monoclinic Al$_{3}$Au$_{6}$In (space group No. 11) by r2SCAN => Al 3p orbital occupancy per atom 2.3, E$_{F}$-referenced center of mass of the occupied Al 3p partial DOS -4.28 eV
rhombohedral As$_{2}$SiTe$_{4}$ (space group No. 166) by r2SCAN+rVV10 => Te 5s orbital occupancy per atom 1.8, E$_{F}$-referenced center of mass of the occupied Te 5s partial DOS -11.75 eV, Te 5p orbital occupancy per atom 4.1, E$_{F}$-referenced center of mass of the occupied Te 5p partial DOS -3.47 eV
monoclinic C$_{28}$H$_{22}$CuF$_{12}$N$_{8}$OP$_{2}$ (space group No. 5) by r2SCAN+rVV10 => F 2p orbital occupancy per atom 5.6, band center ε_2p − E$_{VBM}$ of occupied F states -5.28 eV
orthorhombic Ga$_{2}$SnSr (space group No. 62) by r2SCAN => Sn 5p orbital occupancy per atom 2.7, E$_{F}$-referenced center of mass of the occupied Sn 5p partial DOS -3.21 eV
C21H17NO (space group Pc) by r2SCAN+rVV10 => C 2p orbital occupancy per atom 2.8, band center ε_2p − E$_{VBM}$ of occupied C states -4.71 eV, H 1s orbital occupancy per atom 0.7, band center ε_1s − E$_{VBM}$ of occupied H states -5.67 eV, O 2p orbital occupancy per atom 4.7, band center ε_2p − E$_{VBM}$ of occupied O states -2.87 eV
tetragonal PdPt$_{14}$V (space group No. 123) by r2SCAN => V 3d orbital occupancy per atom 3.7, E$_{F}$-referenced center of mass of the occupied V 3d partial DOS -2.37 eV, Pd 4d orbital occupancy per atom 9.2, E$_{F}$-referenced center of mass of the occupied Pd 4d partial DOS -2.97 eV, Pt 5d orbital occupancy per atom 8.9, E$_{F}$-referenced center of mass of the occupied Pt 5d partial DOS -3.47 eV
orthorhombic AsCu$_{2}$LaN (space group No. 63) by r2SCAN => La 5d orbital occupancy per atom 1.7, E$_{F}$-referenced center of mass of the occupied La 5d partial DOS -2.77 eV, La 4f orbital occupancy per atom 0.2, E$_{F}$-referenced center of mass of the occupied La 4f partial DOS -1.58 eV, Cu 3d orbital occupancy per atom 9.6, E$_{F}$-referenced center of mass of the occupied Cu 3d partial DOS -3.10 eV
K6Tl2Sb3 (space group C2/c) by r2SCAN+rVV10 => K 3p orbital occupancy per atom 6.0, band center ε_3p − E$_{VBM}$ of occupied K states -14.90 eV, Tl 6s orbital occupancy per atom 1.6, band center ε_6s − E$_{VBM}$ of occupied Tl states -5.91 eV, Tl 6p orbital occupancy per atom 1.8, Sb 5s orbital occupancy per atom 1.7